polar o-phase (Pca21) ZrO2 (111) film with 5 layers of metal ions and vacuum on both sides, c as the polar axis, unpassivated
functional: r2SCAN+rVV10
remark: not checked against measurements
out-of-plane distance between metal-ion layers 1 and 2, numbered from the positively poled face: 2.948 Å
out-of-plane distance between metal-ion layers 2 and 3, numbered from the positively poled face: 2.988 Å
out-of-plane distance between metal-ion layers 3 and 4, numbered from the positively poled face: 2.982 Å
out-of-plane distance between metal-ion layers 4 and 5, numbered from the positively poled face: 2.967 Å

free-standing (10-11) film of 6 cation layers cut from hexagonal (P-3m1) La2O3, indices defined for lattice constants 3.9, 3.9, 6.1 Å, nothing adsorbed
functional: r2SCAN+rVV10
remark: not checked against measurements
distance between cation planes 1 and 2, counting inward from the surface (average of top and bottom faces): 3.000 Å
distance between cation planes 2 and 3, counting inward from the surface (average of top and bottom faces): 2.939 Å
distance between cation planes 3 and 4, counting inward from the surface (average of top and bottom faces): 2.921 Å

unsupported (101) slab of rutile TiO2 (space group P42/mnm) containing 6 cation layers, 3 adsorbed H2O per face in a 2×1 cell (50 Å²)
functional: r2SCAN+rVV10
remark: not checked against measurements; sensitive to the arrangement of H
interlayer spacing between cation layers 1 and 2 (numbered from the surface with the higher vacuum level): 2.458 Å
interlayer spacing between cation layers 2 and 3 (numbered from the surface with the higher vacuum level): 2.514 Å
interlayer spacing between cation layers 3 and 4 (numbered from the surface with the higher vacuum level): 2.456 Å
interlayer spacing between cation layers 4 and 5 (numbered from the surface with the higher vacuum level): 2.513 Å
interlayer spacing between cation layers 5 and 6 (numbered from the surface with the higher vacuum level): 2.454 Å

a free-standing (111) film of 5 cation layers cut from monoclinic (P21/c) Hf0.5Zr0.5O2, Hf and Zr in alternate planes, with 3 NH3 taken up on each face per 49 Å² cell
functional: r2SCAN+rVV10
remark: not checked against measurements; sensitive to the arrangement of H
interlayer spacing between cation layers 1 and 2 (numbered from the surface with the higher vacuum level): 2.831 Å
interlayer spacing between cation layers 2 and 3 (numbered from the surface with the higher vacuum level): 2.831 Å
interlayer spacing between cation layers 3 and 4 (numbered from the surface with the higher vacuum level): 2.830 Å
interlayer spacing between cation layers 4 and 5 (numbered from the surface with the higher vacuum level): 2.825 Å

a free-standing (100) film of 8 cation layers cut from tetragonal (P42/nmc) HfO2, indexed on a 3.6 × 3.6 × 5.2 Å cell, in-plane lattice relaxed, with areas as cut, bare
functional: r2SCAN+rVV10
remark: not checked against measurements; the film left that phase as it relaxed, and what it became depends on the search
distance between cation planes 1 and 2, counting inward from the surface (average of top and bottom faces): 1.092 Å
distance between cation planes 2 and 3, counting inward from the surface (average of top and bottom faces): 2.595 Å
distance between cation planes 3 and 4, counting inward from the surface (average of top and bottom faces): 1.215 Å
distance between cation planes 4 and 5, counting inward from the surface (average of top and bottom faces): 2.528 Å

freestanding AlN thin film with (100) surfaces and 5 cation layers derived from the Fm-3m rocksalt structure, bare surfaces
functional: r2SCAN+rVV10
remark: not checked against measurements
distance between cation planes 1 and 2, counting inward from the surface (average of top and bottom faces): 1.980 Å
distance between cation planes 2 and 3, counting inward from the surface (average of top and bottom faces): 2.023 Å

a free-standing (10-10) film of 9 cation layers cut from α (corundum, R-3c) Al2O3, indexed on a 4.8 × 4.8 × 13.0 Å cell, bare
functional: r2SCAN+rVV10
remark: not checked against measurements
distance between cation planes 1 and 2, counting inward from the surface (average of top and bottom faces): 1.377 Å
distance between cation planes 2 and 3, counting inward from the surface (average of top and bottom faces): 1.466 Å
distance between cation planes 3 and 4, counting inward from the surface (average of top and bottom faces): 1.333 Å
distance between cation planes 4 and 5, counting inward from the surface (average of top and bottom faces): 1.390 Å

freestanding MgO thin film with (110) surfaces and 10 cation layers derived from the Fm-3m rocksalt structure, 1 adsorbed H2O per face in a 2×2 cell (50 Å²)
functional: r2SCAN+rVV10
remark: not checked against measurements
distance between cation planes 1 and 2, counting inward from the surface (average of top and bottom faces): 1.354 Å
distance between cation planes 2 and 3, counting inward from the surface (average of top and bottom faces): 1.540 Å
distance between cation planes 3 and 4, counting inward from the surface (average of top and bottom faces): 1.458 Å
distance between cation planes 4 and 5, counting inward from the surface (average of top and bottom faces): 1.490 Å
distance between cation planes 5 and 6, counting inward from the surface (average of top and bottom faces): 1.473 Å

a free-standing (-201) film of 6 cation layers cut from β (C2/m) Ga2O3, indexed on a 12.2 × 3.0 × 5.8 Å cell, 2×1 cell, with 2 × (O replaced by NH) on each face per 45 Å² cell
functional: r2SCAN+rVV10
remark: not checked against measurements
distance between cation planes 1 and 2, counting inward from the surface (average of top and bottom faces): 1.365 Å
distance between cation planes 2 and 3, counting inward from the surface (average of top and bottom faces): 3.026 Å
distance between cation planes 3 and 4, counting inward from the surface (average of top and bottom faces): 1.834 Å

a free-standing (101) film of 6 cation layers cut from rutile (P42/mnm) SnO2, with 1 × (O replaced by 2 Cl) on each face per 27 Å² cell
functional: r2SCAN+rVV10
remark: not checked against measurements
distance between cation planes 1 and 2, counting inward from the surface (average of top and bottom faces): 2.659 Å
distance between cation planes 2 and 3, counting inward from the surface (average of top and bottom faces): 2.651 Å
distance between cation planes 3 and 4, counting inward from the surface (average of top and bottom faces): 2.652 Å